HSE06-D3//r2SCAN+rVV10 gives Mo(NMe2)4 adsorbed on dried amorphous SiO2, with strained, exposed Si and 1.4 free OH per nm² (coverage 0.69 per nm², reacted: split into MoC6H18N3 (on O) and C2H6N (on Si), 1 Mo-N bond opened) (remark: the same calculation in r2SCAN+rVV10 missed its lab check; one small patch, and a learned potential made the glass; the surface is metastable, as it has a lower form; other products may be lower) an adsorption energy of the reacted state relative to the gas-phase molecule (negative if exothermic) of -2.57 eV.

HSE06-D3(BJ)//r2SCAN+rVV10 with a CCSD(T) cluster correction predicts that the reaction PH3(g) → PH2* + H* (dissociative adsorption) at the two atoms of the upper terrace's last dimer (bare Si and bare Si) on otherwise H-covered Si(001)-2×1 with rebonded SB steps (4.73 nm² cell) (remark: not checked against measurements) has a precursor-state adsorption energy before reaction (negative = bound) of -0.79 eV and a reaction energy ΔE, separated reactants → product of -2.27 eV.